Calculated properties

Q: What does DFT (r2SCAN) give for Ga substituting for Si (next to 2 Si, 3 Ti and 4 Zr) in ZrTiSi2 in Pmn21 (1 in 16)?
A: The lattice constant a is 3.718 Å, the lattice constant b is 6.770 Å, the lattice constant c is 5.185 Å, the mean distance from the doped site to its 9 nearest neighbours is 2.684 Å and the change in volume per atom is 0.583 %.

Q: What does DFT (PBEsol) give for the (100) face of TiMoCu2 intermetallic in Pmn21 (8.8-Å-thick slab)?
A: The density of states within about 0.2 eV of the Fermi level is 0.912 states/eV per atom.

Task: estimate the DFT (PBEsol) result for TaNbN2 (tantalum niobium nitride) in Pmm2 (remark: doubtful: the average over energy may be far from the value at the Fermi level itself, and can even change the other way).
Answer: density of states within about 0.4 eV of the Fermi level 0.092 states/eV per atom

Q: What does DFT-LDA give for the (11-20) face of wurtzite InAs in P63mc (4.3-Å-thick slab)?
A: The surface energy is 0.52 J/m².
Measurements on InAs (F-43m) find a surface energy of 0.43 J/m² (single crystal, (110) face, indentation).